[r2SCAN meta-GGA] hydrogen substituting for oxygen (H_O) in a-InGaZnO₄ at a low density of 5.53 g/cm³, site average (remark: a learned potential made the glass; not checked against measurements): ΔE_r per H, empty vacancy (charge 0) + H₂(g) → filled vacancy (charge +1), Fermi level at the conduction-band minimum, negative = exothermic = -0.44 eV, ΔE_r per H, empty vacancy (charge +2) + H₂(g) → filled vacancy (charge +1), Fermi level at the conduction-band minimum, negative = exothermic = -0.43 eV
[LDA on r2SCAN+rVV10 geometries] Pca2_1 HfO₂ (001) slab in vacuum (12 cation layers), c as polar axis, F⁻ bound to the positive polar surface and F on O sites of the negative one, areal density 1 per 26 Å² each (remark: not checked against measurements): surface formation energy (mean of both faces, relative to the crystal and free HF and H2O at 0 K) = 1.25 J m-2, ΔE vs. bulk m-phase (P21/c) and free HF and H₂O at 0 K = 219.4 meV per cation, energy of the parent bulk crystal relative to the bulk monoclinic (P21/c) phase = 48.6 meV per cation, ΔE_vac (P+ surface minus P− surface) = -0.46 eV
[PBEsol + Boltzmann transport with a constant mean free path] hexagonal Nb₃PbS₆ (P6₃/mcm), cell and coordinates from the r²SCAN meta-GGA (remark: the same calculation in r2SCAN missed its lab check; so anisotropic that a polycrystal's value can lie far from the mean): 295 K ordinary Hall coeff. (low field, B along a, − for electrons, + for holes) = 8.79 ×10⁻¹⁰ m³/C, ordinary Hall coefficient R_0 in the low-field limit (T = 295 K, H ∥ c, negative for electrons) = 16.0 ×10⁻¹⁰ m³/C, directional mean of the ordinary Hall coefficient for ω_cτ ≪ 1 at 295 K (R_H < 0 for electrons) = 11.2 ×10⁻¹⁰ m³/C
[LAK + Landauer transport] the hcp Ru(0001) / 7 atomic planes of Ta-terminated rock-salt TaN(111) / fcc Cu(111) junction, listed from the bottom up, matched at 12:9:13 surface cells, strained by up to 1.4%, each crystal's close-packed rows turned from the last one's by 30° then 14° (remark: the same calculation in r2SCAN missed its lab check on sharp joins of pure metals; an idealized interface; a lower structure may exist): RA product = 1.62 fΩ m², 1 − T̄ for electrons incident from the lower Ru (T̄ = mean transmission probability) = 75.6 %, mean reflection coefficient for electrons arriving from the top Cu layer = 61.9 %, area-normalized Landauer conductance = 0.4237 ×10¹⁵ S/m²
[harmonic transition-state theory on optB88-vdW//rev-vdW-DF2] the reaction (CH3)2NNH2* + O* → CH3N(CH2)NH2* + OH* on Mo(110) (remark: the same calculation in rev-vdW-DF2 missed its lab check on barriers): log10 of the forward rate constant in s⁻¹ at 200 °C, per site at unit coverages = -1.1, log10 of the forward rate constant in s⁻¹ at 300 °C, per site at unit coverages = 1.2, log10 of the forward rate constant in s⁻¹ at 400 °C, per site at unit coverages = 2.9, log10 of the reverse reaction rate per site in s⁻¹ at unit coverages and 300 °C = 4.7
[r2SCAN meta-GGA] alpha-quartz SiO2 (P3221), C on O's site next to Ga on Si's site, charge -1, C1 symmetry, local vibrational mode: the only one, mainly a stretch of Si-C, in a phonon gap (remark: its lab check passed, but had no case like this): harmonic frequency = 1030 cm^-1, ω_harm (¹²C → ¹³C at the defect's C) = 1003 cm^-1
[rev-vdW-DF2] reaction Ir(acac)(CO)2* + O* → Ir(acac)(CO)* + CO2* on Ir(211), acac: acetylacetonate (remark: this method puts whole depositions too far uphill): reaction energy E_rxn, non-interacting separate adsorbates = 0.69 eV
[LAK on r2SCAN geometries] amorphous Ga₂O₃, O atom (bonded to 3 Ga; 3.94 Å from the defect) at an O vacancy holding two H (charge +2; as one H on metal and a hydroxyl; the missing O was bonded to 3 Ga; nearest metals Ga at 1.8 Å, Ga at 1.9 Å, Ga at 2.4 Å, Ga at 3.1 Å and Ga at 3.5 Å) (remark: such values missed their lab check; a learned potential made the glass): ¹⁷O QCC (C_Q) = 5.66 MHz
[HSE06-D3(BJ)//r2SCAN+rVV10] Si(111), with one F on each top Si atom, etch step (*Si)2SiF2 → the surface without it + SiF2(g) (SiF2 leaving; once the site has reacted with 1 F2), 1.15 nm² cell (remark: r2SCAN+rVV10 missed its lab check on desorption; an adsorbed atom starts beneath the surface; other bonds change too): energy change of reaction through to fully separated products = 2.66 eV, desorption energy of the gaseous reaction product = 0.34 eV
[r2SCAN+rVV10] a-ZrO₂, one Kr atom (remark: not checked against measurements; a learned potential made the glass): solution energy E_sol at the lowest-energy site (gas-phase reference, negative = bound, median over 5 simulation cells) = 1.94 eV, zero-point-corrected solution energy at the lowest-energy site (gas-phase reference, negative when bound, median over 5 cells) = 1.97 eV
[DFT (PBEsol)] wurtzite AlN doped with 8.33% In on the cation sites, film orientation (0001), -2% biaxial strain, single quasi-random Al₄₄In₄N₄₈ supercell, mono-domain (remark: the same calculation in r2SCAN+rVV10 missed its lab check): piezoelectric modulus d33,f of a laterally clamped film along the surface normal = 2.90 pm/V
[r2SCAN+rVV10] single Li atom on freestanding GaS monolayer with one S vacancy in the top S layer, adatom binding site reached from the lower side: Bader charge of Li = 0.92 e, Hirshfeld spin moment of Li = 0.00 μ_B, N↑ − N↓ = 1 μ_B, distance of closest approach between Li and S atoms = 2.43 Å
[harmonic transition-state theory on r2SCAN+rVV10//rev-vdW-DF2] dissociation of adsorbed SiH₃N(CH₃)₂ into adsorbed N(CH₃)₂ and SiH₃ on the Si-terminated NiSi₂(111) surface (remark: the same calculation in rev-vdW-DF2 missed its lab check on barriers; only an estimate, as no saddle converged): log₁₀ of the forward rate constant k_f (s⁻¹) at 200 °C = 8.9, log₁₀ of the forward rate constant k_f (s⁻¹) at 300 °C = 9.5, log₁₀ of the forward rate constant k_f (s⁻¹) at 400 °C = 10.0, log10 of the reverse reaction rate per site in s⁻¹ at unit coverages and 300 °C = 2.6, reactive sticking coefficient at 300 °C (log10) = -0.3
[HSE06 ΔSCF on r2SCAN+rVV10 geometries] Si₃N₄(0001) (β phase, NH₂: 6.0 nm⁻², NH: 6.0 nm⁻²), N atom (in Cl3H3MoN2; bonded to H, N and Mo) of the adsorbed product of the step N-MoCl4* + N2H4 → N-MoCl3(NHNH2)* + HCl (earlier: MoCl5 binds at N-H and loses Cl as HCl), 0.67 nm⁻² coverage (remark: its lab check passed, but had no case like this; the product may have lower forms): N 1s core-electron binding energy (CEBE) from the adsorbate-free substrate's vacuum level on a scale anchored to one measured line = 402.20 eV, N 1s chemical shift referenced to the substrate's own N 1s line = 1.76 eV
[PBEsol ΔSCF on r2SCAN geometries] hexagonal GaN, Sb_N, charge 0, atom: N with 4 Ga at 1.96 to 1.97 Å, 5.1 Å from the defect (remark: such values missed their lab check): N 1s BE shift vs. pristine crystal = 0.05 eV
[LC-ωPBE-D3(BJ)/SMD//B3LYP-D4 with no outer waters] aqueous conversion of [Te(C6H5O7)(OH)4]⁻ (octahedral, singlet, ligand bound by 1 alcohol O and 1 carboxyl O, protonated at carboxyl O) to [TeO(C6H6O7)(OH)3]⁻ (octahedral, singlet, ligand bound by 1 alcohol O and 1 carboxyl O, protonated at carboxyl O ×2), balanced by liquid water; ligand, in any protonation state: citrate (remark: not checked against measurements): standard Gibbs energy change at 25 °C = 3.8 kJ mol⁻¹
[harmonic transition-state theory on RPBE//rev-vdW-DF2] reaction Ru(C2H5)Cp(CO)2* → RuCp(CO)2* + C2H5* on Ru(0001) precovered with 1.9 (Cp) per nm², periodic surface cell of 1.59 square nanometres (remark: may be too fast, as any rise to the separated fragments isn't counted; the reactant is unbound in this method, so this means little): log₁₀ of the forward rate constant k_f (s⁻¹) at 200 °C = 3.0, log₁₀ of the forward rate constant k_f (s⁻¹) at 300 °C = 4.7, log₁₀ of the forward rate constant k_f (s⁻¹) at 400 °C = 5.9
[r2SCAN with HSE06 band edges] 4H-SiC (P63mc), vanadium (V, which isn't a vacancy) on Si's site, on the 2a site with 4 C neighbours at a mean 1.88 Å (remark: such peaks were too low in GaN; this method missed its lab check on levels): peak photon energy emitted if electron capture by the +1 charge state is radiative = 1.31 eV
[RPBE//r2SCAN+rVV10] adsorbate-free AlN(101̄0), etch step CH3F(g) → CH3 (on 1 N) + F (on 1 Al) (CH3F breaking its C-F bond), lateral cell size: 0.93 nm² (remark: not checked against measurements): reactant adsorption energy (negative if bound) = -0.34 eV, energy of reaction (infinitely separated reactants to product) = -2.95 eV
[rev-vdW-DF2 on r2SCAN+rVV10 geometries] single tin atom on free-standing graphene with a four-atom vacancy centred on one C with its three neighbours, its 6 edge atoms each bonded to one H (remark: the same calculation in r2SCAN+rVV10 missed its lab check): adsorption energy at the most stable site, relative to the isolated atom (positive = bound) = 1.73 eV, transition-state energy relative to the isolated atom, for passage through the sheet = -0.31 eV, energy relative to an adatom on the pristine sheet at its deepest site = -1.26 eV, energy relative to an adatom on the pristine sheet at the transition state for passing through = 0.16 eV
[r2SCAN meta-GGA] amorphous In-Ga-Zn oxide (In:Ga:Zn = 1:1:2), O atom (neighbours Zn at 1.96 Å (which has 4 O), Zn at 1.97 Å (4 O), Zn at 2.00 Å (5 O), Zn at 2.03 Å (5 O); 2.54 Å from the defect) at interstitial H (charge 0; as H on metal; nearest metals Zn at 1.8 Å, Zn at 2.4 Å, Zn at 2.4 Å, Zn at 2.7 Å and Zn at 3.1 Å) (remark: a learned potential made the glass; this form is never the stable one in HSE06): site-projected s spin magnetisation (PAW sphere) = 0.004 electrons, α minus β p-electron population in the atom's PAW sphere = 0.071 electrons
[transition-state theory on PBEsol with r2SCAN+rVV10's prefactor] single copper adatom supported on monolayer PtSe₂ in the 1T phase (remark: the same calculation in r2SCAN+rVV10 missed its lab check on barriers): hop frequency per pathway in the easiest direction at 25 °C = 3.8e+09 s⁻¹, hop frequency per pathway in the easiest direction at 100 °C = 1.3e+10 s⁻¹, hop frequency per pathway in the easiest direction at 250 °C = 5.4e+10 s⁻¹
[r2SCAN meta-GGA] rhombohedral Al₂O₃ (R3̄c), α-Al2O3 structure type, tensile axis ∥ [101̄1̄], other σ_ij = 0: true stress σ at a tensile strain of 1% = 3.70 GPa, true stress σ at a tensile strain of 2.5% = 8.70 GPa, true stress σ at a tensile strain of 5% = 15.3 GPa, true stress σ at a tensile strain of 7.5% = 19.5 GPa, true stress σ at a tensile strain of 8.8% = 20.4 GPa, true stress σ at a tensile strain of 10% = 20.6 GPa
[rev-vdW-DF2] 5-layer stack of BN in Ab Ca Bc Cb Bc stacking, site letters run upward through the stack, cations lowercase and anions uppercase (remark: not checked against measurements): ⟨φ⟩_2 − ⟨φ⟩_1 (layer averages of the electrostatic potential at the atoms, numbered from the lowest layer) = -108.2 mV, ⟨φ⟩_3 − ⟨φ⟩_2 (layer averages of the electrostatic potential at the atoms, numbered from the lowest layer) = -137.0 mV, ⟨φ⟩_4 − ⟨φ⟩_3 (layer averages of the electrostatic potential at the atoms, numbered from the lowest layer) = -3.7 mV, ⟨φ⟩_5 − ⟨φ⟩_4 (layer averages of the electrostatic potential at the atoms, numbered from the lowest layer) = -28.7 mV